Calculated properties

compound, space group, system, theory, DOS within ~0.2 eV of EF [states/eV per atom]
Cu4ZrSrSi4, "P4mm, No. 99", cell parameters taken from SrZrPd4Si4, GGA-PBEsol, 0.291